Simulation summary

Ag5GaCl8 (I-4); r2SCAN+rVV10; minimum gallium–chlorine bond distance d_min 2.20 Å; minimum silver–chlorine bond distance d_min 2.45 Å
Hf12ZrN7 (hafnium zirconium nitride) (R-3); DFT-r2SCAN; minimum hafnium–nitrogen bond distance d_min 2.21 Å; minimum zirconium–nitrogen bond distance d_min 2.28 Å
VRhPt intermetallic (Amm2); DFT-r2SCAN; minimum vanadium–rhodium bond distance d_min 2.42 Å; minimum vanadium–platinum bond distance d_min 2.64 Å
NbTe2 (niobium telluride) (P6_3/mmc); r2SCAN+rVV10; minimum niobium–tellurium bond distance d_min 2.81 Å
C16H12Br2CuN8 (P-1); r2SCAN+rVV10; minimum carbon–hydrogen bond distance d_min 1.08 Å; minimum carbon–nitrogen bond distance d_min 1.15 Å; N–N nearest-neighbor distance 1.30 Å; minimum copper–nitrogen bond distance d_min 1.98 Å; minimum copper–bromine bond distance d_min 2.40 Å
Y2Pd3Ga4Al intermetallic (P-4m2); DFT-r2SCAN; minimum palladium–gallium bond distance d_min 2.44 Å; minimum gallium–aluminum bond distance d_min 2.57 Å; minimum yttrium–gallium bond distance d_min 3.15 Å
SrCuBr3 (strontium copper bromide) (Pna2_1); r2SCAN+rVV10; minimum copper–bromine bond distance d_min 2.33 Å; minimum strontium–bromine bond distance d_min 3.05 Å
Zr2Ni2In (P42/mnm); DFT-r2SCAN; Ni–Ni nearest-neighbor distance 2.54 Å; minimum zirconium–nickel bond distance d_min 2.66 Å; minimum nickel–indium bond distance d_min 2.84 Å